- bare a-HfO<sub>2</sub>, bis(cyclopentadienyl)ruthenium adsorbed, 1.19 nm² cell: transition-state theory on ωB97M-V//r²SCAN+rVV10 (remark: not checked against measurements; one patch of a glass that a learned potential made) Arrhenius activation energy of molecular desorption (250 °C) 1.13 eV, log10 of the rate constant of molecular desorption in s⁻¹ (150 °C) 3.2, log10 of the rate constant of molecular desorption in s⁻¹ (250 °C) 5.8, log10 of the rate constant of molecular desorption in s⁻¹ (350 °C) 7.6, log10 of the rate constant of molecular desorption in s⁻¹ (450 °C) 8.8